First-principles data

r²SCAN run on Ni2Au3CuSn6 [P-31m], -0.5% biaxial strain in the (0001) plane finished: strain perpendicular to the (0001) plane = 0.478 %
HSE run on Cs2TlAlCl6 [Fm-3m], +0.75% biaxial strain in the (111) plane finished: volume = 32.1 A^3/atom
PET-OMAD-S (machine-learned potential) run on In2Ga2PSb3 [R3m] finished: compression modulus = 48 GPa
HSE12s run on Na2OsCl6 [R-3], -1% biaxial strain in the (0001) plane finished: magnetization M = 0.22 Bohr magnetons per atom
HSE run on Ge2Bi2Se5, nanosheet finished: lattice parameter a = 4.066 Å, mean nearest-neighbour distance = 2.826 Å, thickness t measured between outermost atomic centres = 13.47 Å, minimum distance from Ge to its nearest neighbors = 2.823 Å, maximum distance from Ge to its first-shell neighbors = 2.841 Å
TASK run on CaH2S2 [P-3m1] finished: calculated minimum direct band gap = 5.317 eV
r²SCAN run on Ba2BiBr [R-3m], -3% biaxial strain in the (0001) plane, other dimensions held (remark: doubtful: two programs disagree under PBEsol) finished: energy relative to the unstrained structure = 16.03 meV atom⁻¹
r2SCAN+D3(BJ) run on Ba2BiSb3S8 [Cm] finished: me* = 0.29 m₀
LDA run on La3TiO4Cl5 [Pnma], -1% biaxial strain in the (100) plane finished: calculated E_gap = 3.49 eV
r²SCAN run on Ba2InTe4 [P21/m] finished: lattice parameter a = 8.370 Å, cell parameter along the b axis = 6.834 Å, cell parameter along the c axis = 9.963 Å, mass per unit volume = 5.496 g/cm³, mean nearest-neighbour distance = 3.004 Å, ∠(a, c) of the conventional cell = 107.4 °
TASK run on CrPt2Ni [I-4m2] finished: magnetization M = 0.21 Bohr magnetons per atom
LDA run on Au4AgCuAl2 [R-3m], +6.75% shear strain between [11-20] and [1-100] finished: N(E) within ~0.2 eV of EF = 0.258 states/eV per atom
GGA-PBEsol run on Nb2TaMo6 [C2/m], -1.5% uniaxial strain along [100] finished: calculated E_gap = 0.00 eV
HSE run on Mg2In3MnS8 [R-3m], at 1 GPa finished: calculated E_gap = 0.00 eV
HSE run on WMoO6 [R3m] finished: calculated minimum direct band gap = 3.372 eV
MS-PBEl run on Co2Se3 [R-3] (remark: doubtful: it includes the strain energy of another functional's geometry) finished: enthalpy of formation = -0.31 eV/atom
HSE run on HfTi3N2 [P4mm], +2.25% uniaxial strain along [001] finished: volume = 13.0 A^3/atom
r2SCAN+D3(BJ)-ATM run on C16H4Cl4N4 [P-1] (remark: doubtful) finished: me* = 5.36 m₀
r²SCAN run on LiAgCu4Ga2S8 [Amm2] finished: lattice parameter a = 7.636 Å, cell parameter along the b axis = 7.657 Å, cell parameter along the c axis = 10.33 Å, mass per unit volume = 4.204 g/cm³, mean nearest-neighbour distance = 2.282 Å, minimum distance from Ga to its nearest neighbors = 2.262 Å
GGA-PBEsol run on Pb4Zn3Se7 [R3m], at 1 GPa finished: dilatation ΔV/V = -1.535 %
LDA run on Ni4B [R-3m] finished: largest local magnetic moment (spin contribution) = 0.213 μ_B
GGA-PBEsol run on Ag2MnGeSe4 [I-42m] finished: magnetization M = 0.61 Bohr magnetons per atom
WC run on Nb4W5Mo [P4/mmm], -2.4% uniaxial strain along [100] finished: N(E) within ~0.2 eV of EF = 0.514 states/eV per atom
LDA run on NpAu2Si2 [I4/mmm] finished: enthalpy of formation = -0.15 eV/atom
SG4 run on CsY2TlTe4 [P-6m2] finished: me* = 0.47 m₀
GGA-PBEsol run on TaC [P-62m] finished: enthalpy of formation = -0.15 eV/atom; vs experiment: TaC (fcc metal sublattice, Fm-3m): formation enthalpy -140 kJ/mol (298 K)
r²SCAN run on InGa2Al3P6 [R3] finished: elastic stiffness c13 = 39.51 GPa, elastic stiffness c33 = 181.6 GPa, elastic stiffness c44 = 40.43 GPa, νH = 0.259, empirical Vickers hardness estimate = 7.457 GPa, polycrystalline longitudinal sound velocity = 6.674 km s⁻¹
r²SCAN run on Cu2PbSeS2 [Cc], on the lattice of Cu2GeSeS2 finished: Debye temperature from elastic constants = 182.0 K
r²SCAN run on CoZnAl2 [Cmcm] finished: compression modulus = 117 GPa
r²SCAN run on Hf2CAs [P63/mmc] finished: mass per unit volume = 11.64 g/cm³, mean nearest-neighbour distance = 2.435 Å, lattice parameter a = 3.448 Å, cell parameter along the c axis = 12.30 Å, average distance from the As site to its 6 nearest neighbors = 2.712 Å
PET-OMat-S (machine-learned potential) run on Ba2Ir3Pt [C2/c] finished: isotropic aggregate VS = 1.807 km s⁻¹, Debye temperature from elastic constants = 218.0 K
LDA run on V2Sn2S7Se [P3m1], at 1 GPa (remark: doubtful: the average over energy may be far from the value at the Fermi level itself, and can even change the other way) finished: N(E) within ~0.4 eV of EF = 0.463 states/eV per atom